B2 TiAl [Pm-3m]
functional: r2SCAN
density of states N(E) averaged over approximately E_F ± 0.2 eV: 0.954 states/eV per atom
average electron speed at the Fermi level: 3.152 10⁵ m/s

HTaS3 [R3m], at 2 GPa
functional: PBEsol
density of states N(E) averaged over approximately E_F ± 0.2 eV: 0.400 states/eV per atom

epsilon-Cu3Sn [Pmmn], +2.4% biaxial strain in the (001) plane, other dimensions held
functional: PBE
density of states N(E) averaged over approximately E_F ± 0.2 eV: 0.272 states/eV per atom

ordered Zr0.4Ti0.6N [C2/m], +1% uniaxial strain along [001]
functional: r2SCAN
density of states N(E) averaged over approximately E_F ± 0.2 eV: 0.404 states/eV per atom
total energy per atom referenced to zero strain: 1.115 meV atom⁻¹
σ (uniaxial, tension positive): 3.592 GPa